Within r2SCAN, LaGe₂TaO₈ (I-4) is found to have a lattice parameter along the a axis of 4.930 Å and a lattice parameter c of 11.16 Å. Within r2SCAN, CaPdBN (P4/nmm) is found to have a lattice parameter along the a axis of 3.751 Å and a lattice parameter c of 7.647 Å. In experiments on CaPdBN (P4/nmm), a = 3.774, c = 7.609 Å (tetragonal). CuSnBiSe3 (P21/m) was studied in HSE06, where its lattice parameter along the a axis equals 8.596 Å, its b-axis lattice constant equals 4.048 Å, its lattice parameter c equals 9.049 Å, its crystallographic density Dx equals 6.715 g/cm^3, its average distance from each atom to its closest neighbor equals 2.676 Å and its ∠(a, c) of the conventional cell equals 99.41 deg. Cu3SbS4 (Fmm2) was studied in r2SCAN, where its lattice parameter along the a axis equals 7.591 Å, its b-axis lattice constant equals 7.596 Å, its lattice parameter c equals 10.74 Å, its crystallographic density Dx equals 4.725 g/cm^3, its average distance from each atom to its closest neighbor equals 2.307 Å and its average distance from S to its 4 nearest neighbors equals 2.327 Å. Experiment gives Cu3SbS4 (famatinite, I-42m) a density of 4.635 g/cm³ (300 K). Vanadium at the Ti position (site 1 of 2) in TiAl₃ (I4/mmm) (25% V doping) was studied in r2SCAN, where its lattice parameter along the a axis equals 3.836 Å, its lattice parameter c equals 33.31 Å, its ⟨d⟩ from the doped site to its 12 NNs equals 2.760 Å and its relative change in mean atomic volume equals -1.774 %. Pb(Ga) (site 2 of 2) in Ga₄Al₃P₇ (Imm2) (1 out of 8) was studied in r2SCAN, where its lattice parameter along the a axis equals 3.898 Å, its b-axis lattice constant equals 27.36 Å, its lattice parameter c equals 5.518 Å, its ⟨d⟩ from the doped site to its 4 NNs equals 2.675 Å and its relative change in mean atomic volume equals 3.047 %. Within r2SCAN, Br(S) (3-fold site) in Al₂S₃ (I4₁md) (1 out of 24) is found to have a lattice parameter along the a axis of 6.766 Å, a lattice parameter c of 10.58 Å, a ⟨d⟩ from the doped site to its 3 NNs of 2.587 Å and a relative change in mean atomic volume of 0.658 %. Sb substituting for Si (site 2 of 4) in Mo3Si4C7 (R3m) (25% Sb) was studied in r2SCAN, where its lattice parameter along the a axis equals 3.156 Å, its lattice parameter c equals 59.29 Å, its ⟨d⟩ from the doped site to its 4 NNs equals 2.186 Å and its relative change in mean atomic volume equals 7.106 %. Si(Ga) (site 5 of 6) in Ga₆TeSe₂S₃ (P3m1) (16.7% Si doping) was studied in r2SCAN+D3(BJ), where its lattice parameter along the a axis equals 3.675 Å, its lattice parameter c equals 23.98 Å, its ⟨d⟩ from the doped site to its 4 NNs equals 2.547 Å and its relative change in mean atomic volume equals -1.994 %. Within r2SCAN, F substituting for O in CuO (P42/mmc) (12.5% F) is found to have a lattice parameter along the a axis of 2.910 Å, a lattice parameter c of 5.185 Å, a ⟨d⟩ from the doped site to its 4 NNs of 2.015 Å and a relative change in mean atomic volume of 2.280 %. Within r2SCAN, S(N) (site 2 of 2) in TaWN (P31m) (1 out of 9) is found to have a lattice parameter along the a axis of 5.331 Å, a lattice parameter c of 4.821 Å, a ⟨d⟩ from the doped site to its 6 NNs of 2.393 Å and a relative change in mean atomic volume of 3.191 %. Within HSE06, Ba3Lu2O6 (I4/mmm) is found to have a lattice parameter along the a axis of 4.303 Å, a lattice parameter c of 21.42 Å, a crystallographic density Dx of 7.183 g/cm^3, an average distance from each atom to its closest neighbor of 2.264 Å and a shortest interatomic distance of 2.067 Å. Mo(Ti) in TiTa₅ (P2₁/m) (1 out of 4) was studied in r2SCAN, where its lattice parameter along the a axis equals 5.703 Å, its b-axis lattice constant equals 4.656 Å, its lattice parameter c equals 8.528 Å, its ⟨d⟩ from the doped site to its 8 NNs equals 2.791 Å and its relative change in mean atomic volume equals -0.398 %. Within r2SCAN, Ti(Zr) (site 1 of 3) in Zr₅Ga₂C₃ (C2/m) (1 out of 15) is found to have a lattice parameter along the a axis of 5.758 Å, a b-axis lattice constant of 3.324 Å, a lattice parameter c of 16.87 Å, a ⟨d⟩ from the doped site to its 6 NNs of 2.331 Å and a relative change in mean atomic volume of -1.264 %. Co₃PdNi (R3m) was studied in PBEsol, where its lattice parameter along the a axis equals 2.542 Å and its lattice parameter c equals 30.61 Å. I(Te) in Y₄As₃Te (Pmmm) (1 out of 4) was studied in r2SCAN, where its lattice parameter along the a axis equals 4.158 Å, its b-axis lattice constant equals 5.915 Å, its lattice parameter c equals 8.408 Å, its ⟨d⟩ from the doped site to its 6 NNs equals 3.115 Å and its relative change in mean atomic volume equals 0.138 %. Hf₃Ti₂NbO₁₀ (Cm) was studied in r2SCAN, where its lattice parameter along the a axis equals 10.11 Å, its b-axis lattice constant equals 3.880 Å and its lattice parameter c equals 10.72 Å. Re substituting for Sn in CdSnP2 chalcopyrite (1 in 10) was studied in r2SCAN, where its lattice parameter along the a axis equals 5.907 Å, its lattice parameter c equals 11.55 Å, its ⟨d⟩ from the doped site to its 4 NNs equals 2.286 Å and its relative change in mean atomic volume equals -1.265 %. InGa₃Al₂N₆ (Pmm2) was studied in r2SCAN, where its lattice parameter along the a axis equals 3.199 Å, its b-axis lattice constant equals 9.678 Å and its lattice parameter c equals 4.519 Å. Within r2SCAN, RhPdBi₄ (P4/mmm) is found to have a lattice parameter along the a axis of 4.758 Å and a lattice parameter c of 6.780 Å. Within PBEsol, Cd₄SeTe₃ (Pc) is found to have a lattice parameter along the a axis of 7.815 Å, a b-axis lattice constant of 9.040 Å and a lattice parameter c of 7.815 Å. Within PBEsol, Pd₅Ni₂ (I4/mmm) is found to have a lattice parameter along the a axis of 2.697 Å, a lattice parameter c of 25.84 Å, a crystallographic density Dx of 11.47 g/cm^3, an average distance from each atom to its closest neighbor of 2.579 Å and a shortest interatomic distance of 2.398 Å. S(Te) in Zr₆RuTe₂ (P31m) (1 out of 6) was studied in r2SCAN, where its lattice parameter along the a axis equals 7.815 Å, its lattice parameter c equals 3.615 Å, its ⟨d⟩ from the doped site to its 9 NNs equals 2.883 Å and its relative change in mean atomic volume equals -2.025 %. stannite Ag₂ZnSnTe₄ was studied in r2SCAN, where its lattice parameter along the a axis equals 6.279 Å and its lattice parameter c equals 13.05 Å. Ag substituting for W (15-fold site) in W5Si3 (C2/c) (1 in 20) was studied in r2SCAN (remark: doubtful: a label or description may not fit the structure that was computed), where its lattice parameter along the a axis equals 10.83 Å. Co substituting for Ru (site 2 of 2) in RuCu3O6 (R-3) (1 in 4) was studied in r2SCAN, where its lattice parameter along the a axis equals 8.697 Å, its lattice parameter c equals 9.053 Å, its ⟨d⟩ from the doped site to its 6 NNs equals 1.920 Å and its relative change in mean atomic volume equals -1.788 %. Within HSE06, Ba4CaTe5 (R-3m) is found to have a lattice parameter along the a axis of 4.884 Å, a lattice parameter c of 59.94 Å, a crystallographic density Dx of 4.937 g/cm^3, an average distance from each atom to its closest neighbor of 3.437 Å and a shortest interatomic distance of 3.294 Å. Mg₅ZnO₆ (P-3m1) was studied in r2SCAN, where its lattice parameter along the a axis equals 2.982 Å and its lattice parameter c equals 14.59 Å. K(Sr) in SrAg₂S₂ (Fddd) (1 out of 6) was studied in r2SCAN, where its lattice parameter along the a axis equals 8.784 Å, its b-axis lattice constant equals 8.531 Å, its lattice parameter c equals 12.89 Å, its ⟨d⟩ from the doped site to its 6 NNs equals 3.218 Å and its relative change in mean atomic volume equals 1.128 %. Ta3NbC (C2/m) was studied in r2SCAN, where its lattice parameter along the a axis equals 19.51 Å, its b-axis lattice constant equals 3.197 Å, its lattice parameter c equals 5.124 Å, its crystallographic density Dx equals 13.77 g/cm^3, its average distance from each atom to its closest neighbor equals 2.366 Å and its ∠(a, c) of the conventional cell equals 102.2 deg. TiRu₂Si (Fm-3m) was studied in r2SCAN, where its lattice parameter along the a axis equals 5.966 Å, its crystallographic density Dx equals 8.698 g/cm^3, its average distance from each atom to its closest neighbor equals 2.583 Å and its average distance from Ru to its 8 nearest neighbors equals 2.583 Å. As measured, it has a = 5.96 Å (L2_1, powder, XRD Rietveld refinement). Cd substituting for In in LaNiIn (P31m) (1 in 9) was studied in r2SCAN, where its lattice parameter along the a axis equals 7.586 Å, its lattice parameter c equals 4.033 Å, its ⟨d⟩ from the doped site to its 12 NNs equals 3.174 Å and its relative change in mean atomic volume equals -0.139 %.